First-principles data

| Formula | Case | Functional | Remark | Core-level Zr 3d5/2 binding energy (from the vacuum level of the adsorbate-free surface, calibrated to one measured line) [eV] |
|---|---|---|---|---|
| hydroxylated ($\bar{1}$11) surface of monoclinic ZrO$_2$ with 4.5 bridging OH groups per nm² | Zr atom (in Br3Zr; bonded to 3 Br, and to 3 O of the surface) of the adsorbed product of the step O-H* + ZrBr4 → O-ZrBr3* + HBr, adsorption density 0.75 nm⁻² | HSE06 ΔSCF on r²SCAN+rVV10 geometries | its lab check passed, but had no case like this; its calibration, in a metal, may not carry over; the product may have lower forms; less sure for a transition metal in a compound | 186.48 |